First-principles data

With DFT-r2SCAN, we obtain for a substitutional fluorine impurity (F_O) in amorphous InGaZnO4 prepared by melt quenching at 270 K/ps (O site coordinated by one Ga (1.84 Å), two Zn (1.98, 2.15 Å) and one In (2.20 Å) in the pristine host) (remark: a learned potential made the glass; not checked against measurements; one site in one model) a Fermi level, counted upwards from the conduction band minimum, at which the ion takes two electrons and parts into a neutral O vacancy and a distant ion (charge +1) of 0.63 eV.